DFT results

ωB97M-V//r2SCAN+rVV10 gives SiI<sub>4</sub> adsorbed on the clean, buckled-dimer Ge(100)-p(2×2) surface (adsorbed without dissociation, 0.78/nm²) (remark: the same calculation in r2SCAN+rVV10 missed its lab check; partly dissociated, with a bond stretched by over 18%; at best metastable, as a reacted form is lower in r2SCAN+rVV10) an adsorption energy (negative if bound) of -1.85 eV.
ωB97M-V//ωB97X-D3(BJ) gives gaseous AsI3 (name: arsenic triiodide) (remark: not checked against measurements; probably a little low, as the bonds to iodine come out too short) a vertical electron affinity EA_v of 1.26 eV and a vertical detachment energy of the anion of 3.43 eV.
scalar-relativistic ωB97M-V gives a neutral Li atom interacting with a neutral Tl atom in vacuum (lowest-energy electronic solution found, classical scattering integral over the repulsive part of the pair potential, energy as E<sub>CM</sub>) (remark: not checked against measurements) a MTCS at 100 eV of 2.40 Å², a MTCS at 300 eV of 1.27 Å², a MTCS at 1000 eV of 0.563 Å² and a MTCS at 3000 eV of 0.237 Å².
DFT (r2SCAN) gives hydrogen interstitial close to the amorphous Al<sub>2</sub>O<sub>3</sub>/amorphous InGa<sub>3</sub>Zn<sub>2</sub>O<sub>8</sub> interface (site in a-InGa<sub>3</sub>Zn<sub>2</sub>O<sub>8</sub> at 3.0 Å from interface no. 2, bound to 1 O in the +1 state and to 1 Ga plus 1 In in the -1 state) (remark: one site in one model; not converged with the cell's size; its depth differs with its charge; the same calculation in HSE06 missed its lab check) a Hubbard U of the defect level, U_eff, with q = 0 as the middle charge state of -5.23 eV.
rev-vdW-DF2 gives Ta(CH<sub>3</sub>)<sub>2</sub>Cl(ads) → Ta(CH<sub>3</sub>)<sub>2</sub>(ads) + Cl(ads) on Si-terminated TaSi<sub>2</sub>(10-12) (remark: this method missed its lab check; the surface itself rearranges) an energy barrier for the surface reaction from the adsorbed initial state of 0.62 eV.
PBEsol ΔSCF on r2SCAN+rVV10 geometries predicts that a surface Cu atom (bonded to H and 9 Cu; level with the adsorbate-free surface's top heavy atom; one of 4 alike) beside reacted GeH2 (split into Ge (on Cu) and 2 × H (on Cu)) on bare Cu(111) surface (surface coverage 1.14 nm⁻²) (remark: its lab check passed, but had no case like this; other products may be lower) has a Cu 2p3/2 core-level binding energy relative to E<sub>F</sub> (calibrated against one experimental peak) of 932.70 eV and an E<sub>B</sub>(Cu 2p3/2) − E<sub>B</sub>(substrate Cu 2p3/2) of -0.11 eV.
DD-r2SCAN predicts that the V<sub>Si</sub>-V<sub>Si</sub> complex in silicon (N↑ − N↓ equivalent to 0 μB at q = 0 and 1 μB at q = -1) (remark: may be a broken-symmetry spin state; the spin is unsure; such barriers missed their lab check, and real ones can be far lower) has a Marcus barrier for electron capture in charge state 0 of 0.08 eV and a nonradiative hole capture barrier in the Marcus approximation, charge state -1 before capture of 0.38 eV.
r2SCAN+rVV10//rev-vdW-DF2 predicts that SiBrI<sub>2</sub>(ads) → SiBrI(ads) + I(ads) on Si-terminated Mo<sub>3</sub>Si(110) (remark: not checked against measurements) has a ΔE<sub>rxn</sub> (species adsorbed separately) of 0.02 eV.
optB88-vdW//rev-vdW-DF2 predicts that AlCl-covered Al/Rh-terminated RhAl(110) (slab area 1.01 × 10⁻¹⁴ cm² per cell) (remark: not checked against measurements; the surface itself rearranges) has a mean adsorption energy (per adsorbate, negative for favorable adsorption) at a surface density of 9.9 nm⁻² of -2.45 eV and a mean adsorption energy (per adsorbate, negative for favorable adsorption) at a surface density of 10.9 nm⁻² of -2.20 eV.
HSE06 (partly with r2SCAN force constants) + T-matrix and Boltzmann transport gives the B<sub>Sb</sub> defect in gallium antimonide (-2 charge state, 1 × 10²⁰ defects per cm³, excluding phonon scattering by free carriers) (remark: the same calculation in r2SCAN missed its lab check on dopants that give free carriers; the defect's scattering is probably a little low) a κ<sub>ph</sub> at T = 200 K of 35.5 W/mK, a κ<sub>ph</sub> at T = 400 K of 20.1 W/mK and a κ<sub>ph</sub> at T = 600 K of 13.8 W/mK.
RPBE//rev-vdW-DF2 predicts that the reaction MoO2Br* → MoOBr* + O* on Mo(110) (remark: this method puts whole depositions too far uphill) has a ΔE<sub>rxn</sub> (species adsorbed separately) of -0.71 eV.
transition-state theory on rev-vdW-DF2//r2SCAN+rVV10 predicts that the reaction Hf(NMe2)4 → Hf(NMe2)3* + NMe2* (Hf(NMe2)4 = tetrakis(dimethylamido)hafnium) at a full inhibitor layer of 3-hexyne (bound by hexyne + H* → C6H11*; 2.8 per nm²), less one molecule per cell, on Cu2O(100) with 5.6 bridging OH per nm² (a model of copper's native oxide) (1.43 nm² cell, gas at 10 Pa) (remark: not checked against measurements; an unconfirmed saddle; with estimated vibrations) has a common logarithm of the forward reaction rate coefficient (per second, from the adsorbed state) at 250 °C of -2.6.
DFT-PBEsol gives off-center substitutional N at the Si site in pentamolybdenum trisilicide (space group I4/mcm, No. 140) (Wyckoff position 8h, occupied by Si) (remark: not checked against measurements) a ΔE<sub>f</sub> relative to the most stable N site (Mo-rich limit set by E<sub>f</sub> = 0 for a native defect) of 0.00 eV, a ΔE<sub>f</sub> relative to the most stable N site (Si-rich limit set by E<sub>f</sub> = 0 for a native defect) of 1.52 eV and a defect formation energy relative to the lowest-energy N site, with chemical potentials halfway between their extremes of 0.59 eV.
ωB97M-V//ωB97X-D3(BJ) gives the gas-phase dissociation SiMe3(tBu) → SiMe3 + tBu (remark: not checked against measurements) a BDE(0 K) of 3.60 eV.
r2SCAN+rVV10 gives wurtzite Al<sub>0.75</sub>Sc<sub>0.25</sub>N with 25% Ga on the cation sublattice (zero stress, single Al<sub>24</sub>Sc<sub>12</sub>Ga<sub>12</sub>N<sub>48</sub> SQS, homogeneous polarization switching via the nonpolar h-BN-like phase) (remark: not checked against measurements) a transition-state energy for polarization switching, relative to the initial polar state of 186.3 meV per formula unit and a ΔE between final and initial polarization states, E<sub>final</sub> − E<sub>initial</sub>, with dopants kept on their original sites of 3.6 meV per formula unit.
HISS gives O interstitial in 2:1:1 (In:Ga:Zn) amorphous In-Ga-Zn oxide (at a site where it rests at charge 0 as a peroxide ion, with O bonded to Zn at 2.06 Å, In at 2.18 Å, In at 2.40 Å, and O bonded to In at 2.16 Å, In at 2.19 Å, Zn at 2.28 Å, Fermi level at the conduction band minimum, against ½O2) (remark: a learned potential made the glass; not checked against measurements, and a related check on crystals missed; a single hole may be bound too weakly; one site in one model) a formation energy in charge state -1 of 0.03 eV.